formula; case; functional; remark; result
CH3OH(ads) → CH3(ads) + OH(ads) on mixed-terminated (Co/Si) CoSi(100); -; rev-vdW-DF2; this method missed its lab check; "reaction barrier measured from the adsorbed reactant 1.43 eV; apparent activation energy relative to the gas-phase reactant 0.60 eV"
SiH2Cl2* -> SiHCl2* + H* on IrSi(011) with Si termination, in the b < a < c setting; -; optB88-vdW//rev-vdW-DF2; the same calculation in rev-vdW-DF2 missed its lab check; "reaction barrier measured from the adsorbed reactant 0.09 eV; apparent activation energy relative to the gas-phase reactant -0.39 eV"
Mo(PF2)(PF3)2(ads) → Mo(PF2)(PF3)(ads) + PF3(ads) on Mo(110); -; rev-vdW-DF2; "this method missed its lab check; further bonds break past the saddle"; reaction barrier measured from the adsorbed reactant 0.38 eV
the reaction SiHCl3* → SiHCl2* + Cl* on Si-terminated C54-TiSi2(111); -; optB88-vdW//rev-vdW-DF2; "the same calculation in rev-vdW-DF2 missed its lab check; an adsorbed state has a lower form, perhaps behind a barrier; a pose with a barely broken bond is lower; a lower path, on which other bonds change too, may exist"; reaction barrier measured from the adsorbed reactant 0.71 eV
CNH* -> NH* + C* at the Si-terminated tetragonal WSi2 (112) surface; -; rev-vdW-DF2; "this method missed its lab check; the surface itself rearranges; the barrier may be too low, as DFT didn't follow the whole path"; reaction barrier measured from the adsorbed reactant 0.96 eV
cleavage of CH2CHCH* into C2H2* and CH2* on δ-Ni2Si(100) terminated by Ni (axis convention b < a < c); -; optB88-vdW//rev-vdW-DF2; "the same calculation in rev-vdW-DF2 missed its lab check; the surface itself rearranges"; reaction barrier measured from the adsorbed reactant 1.24 eV
the reaction SiCl3F* → SiCl2F* + Cl* on Si-terminated PtSi(011) (axes b < a < c); -; optB88-vdW//rev-vdW-DF2; the same calculation in rev-vdW-DF2 missed its lab check; "reaction barrier measured from the adsorbed reactant 0.44 eV; apparent activation energy relative to the gas-phase reactant -0.05 eV"
the reaction Rh(acac)(cod)* → Rh(cod)* + acac* on Rh(111) precovered with 10.2 H per nm²; 1.57 nm² cell, acac: acetylacetonate, cod: 1,5-cyclooctadiene; r²SCAN+rVV10//rev-vdW-DF2; "the same calculation in rev-vdW-DF2 missed its lab check on clean surfaces' barriers; DFT didn't follow the whole path; the slab's lower magnetic state isn't used"; reaction barrier measured from the adsorbed reactant 0.43 eV
elementary step CH3C(CH3)NH* + * → CH3C(CH3)N* + H* on TaSi2(10-12) with Si termination; -; RPBE//rev-vdW-DF2; the surface itself rearranges; "reaction barrier measured from the adsorbed reactant 1.12 eV; apparent activation energy relative to the gas-phase reactant 0.53 eV"
Ir(CH2CHCH2)(CO)3(ads) → Ir(CO)3(ads) + CH2CHCH2(ads) on Ir(211); -; r²SCAN+rVV10//rev-vdW-DF2; "the same calculation in rev-vdW-DF2 missed its lab check; it probably has a faster way to split"; "reaction barrier measured from the adsorbed reactant 0.33 eV; apparent activation energy relative to the gas-phase reactant -4.39 eV"
the reaction CO2* → CO* + O* on Si-terminated Mo5Si3(110); -; RPBE//rev-vdW-DF2; the reactant is unbound in this method, so this means little; reaction barrier measured from the adsorbed reactant 0.41 eV
the reaction CoI* → Co* + I* on Si-terminated CoSi2(111); -; rev-vdW-DF2; this method missed its lab check; reaction barrier measured from the adsorbed reactant 0.34 eV
transfer of the cyclo-C(CH2CH2)CHCHCHCHCH ligand from the Ru adatom of Ru(cyclo-C(CH2CH2)CHCHCHCHCH)* to the Ru(10-15) surface; -; rev-vdW-DF2; "this method missed its lab check; the barrier may be too low, as DFT didn't follow the whole path"; reaction barrier measured from the adsorbed reactant 0.99 eV
the reaction CCHCHCHCHC* → 2 CHCHC* on Si-terminated Mo3Si(110); -; r²SCAN+rVV10//rev-vdW-DF2; the same calculation in rev-vdW-DF2 missed its lab check; reaction barrier measured from the adsorbed reactant 1.13 eV
formation of N(CH3)2* and SiF2* from SiF2N(CH3)2* on (10-11)-oriented hexagonal MoSi2 with a terminating Si layer; -; optB88-vdW//rev-vdW-DF2; the same calculation in rev-vdW-DF2 missed its lab check; reaction barrier measured from the adsorbed reactant 0.67 eV
CH3NH2* → CH3NH* + H* on Si-terminated HfSi(210) (b < c < a); -; r²SCAN+rVV10//rev-vdW-DF2; the same calculation in rev-vdW-DF2 missed its lab check; "reaction barrier measured from the adsorbed reactant 1.22 eV; apparent activation energy relative to the gas-phase reactant -0.39 eV"
loss of one H atom from adsorbed HfHCl to the Hf/N-terminated HfN(100) surface, leaving HfCl* and H*; -; RPBE//rev-vdW-DF2; -; reaction barrier measured from the adsorbed reactant 1.36 eV
step Ni(CH3N(CH3)CH2C(CH3)O)* → Ni* + CH3N(CH3)CH2C(CH3)O* on the (111) face of NiSi, Ni/Si-terminated; -; r²SCAN+rVV10//rev-vdW-DF2; "the same calculation in rev-vdW-DF2 missed its lab check; the barrier may be too low, as DFT didn't follow the whole path"; reaction barrier measured from the adsorbed reactant 0.76 eV
decomposition of adsorbed Al(acac)Cl into adsorbed AlCl and adsorbed acetylacetonate on IrAl(110) with Al/Ir termination; acac: acetylacetonate; optB88-vdW//rev-vdW-DF2; "the same calculation in rev-vdW-DF2 missed its lab check; DFT didn't follow the whole path"; reaction barrier measured from the adsorbed reactant 1.46 eV
reaction Al(Me-amd)(CH3)* → Al(CH3)* + Me-amd* on Cu(111); Me-amd: N,N'-dimethylacetamidinate; rev-vdW-DF2; this method missed its lab check; reaction barrier measured from the adsorbed reactant 1.05 eV
reaction RuCp2* → Ru(cyclo[CCHCHCHCH])(Cp)* + H* on Al-terminated RuAl(100); -; r²SCAN+rVV10//rev-vdW-DF2; "the same calculation in rev-vdW-DF2 missed its lab check; the barrier may be too low, as DFT didn't follow the whole path"; "reaction barrier measured from the adsorbed reactant 1.03 eV; apparent activation energy relative to the gas-phase reactant 0.41 eV"
the reaction SiHI* → SiI* + H* on Si-terminated NiSi2(111); -; optB88-vdW//rev-vdW-DF2; the same calculation in rev-vdW-DF2 missed its lab check; reaction barrier measured from the adsorbed reactant 0.33 eV
BCl3(a) → BCl2(a) + Cl(a) on the W(110) facet; -; RPBE//rev-vdW-DF2; -; "reaction barrier measured from the adsorbed reactant 0.13 eV; apparent activation energy relative to the gas-phase reactant -0.76 eV"
SiCl3N(C(CH3)(NCH3))(CH3)* → SiCl2N(C(CH3)(NCH3))(CH3)* + Cl* on Si-terminated RhSi(011) (MnP-type, b < a < c); -; optB88-vdW//rev-vdW-DF2; "the same calculation in rev-vdW-DF2 missed its lab check; a lower, chelated state may have been missed; the saddle is mainly another motion than the bond's breaking"; reaction barrier measured from the adsorbed reactant 0.44 eV
reaction Rh(acac)(CO)2* → Rh(CO)2* + acac* on Al/Rh-terminated RhAl(110); acac: acetylacetonate; rev-vdW-DF2; "this method missed its lab check; the barrier may be too low, as DFT didn't follow the whole path"; "reaction barrier measured from the adsorbed reactant 0.41 eV; apparent activation energy relative to the gas-phase reactant -2.36 eV"
surface reaction HI(ads) → H(ads) + I(ads) on Al/Co-terminated CoAl(110); -; RPBE//rev-vdW-DF2; the saddle is mainly another motion than the bond's breaking; "reaction barrier measured from the adsorbed reactant 0.06 eV; apparent activation energy relative to the gas-phase reactant -0.07 eV"
Mo(NH2)Br4* → MoBr4* + NH2* on the Mo/N-terminated β-Mo2N(001) surface; -; RPBE//rev-vdW-DF2; -; reaction barrier measured from the adsorbed reactant 0.93 eV
aluminum–ligand bond scission Al(N(CH3)2)(CH3)* → Al(CH3)* + N(CH3)2* on Al/Sc-terminated Al3Sc(111); -; rev-vdW-DF2; "this method missed its lab check; the saddle has no imaginary mode on a rigid slab"; reaction barrier measured from the adsorbed reactant 0.72 eV
reaction N(CH3)2* → CH3NCH2* + H* on Si-terminated ZrSi2(021) (axes c < a < b); -; optB88-vdW//rev-vdW-DF2; the same calculation in rev-vdW-DF2 missed its lab check; reaction barrier measured from the adsorbed reactant 1.35 eV
CH3CH(CH2)NC(CH3)NCH(CH3)CH3(ads) → CH3CH(CH3)NC(CH3)N(ads) + CH3CHCH2(ads) on mixed-terminated (Al/Ni) NiAl(110); -; rev-vdW-DF2; this method missed its lab check; reaction barrier measured from the adsorbed reactant 0.75 eV
reaction cyclo[CH2CH2CHCHCH]* → CpH* + H* on Al-terminated θ-CuAl2(001); -; RPBE//rev-vdW-DF2; -; reaction barrier measured from the adsorbed reactant 1.17 eV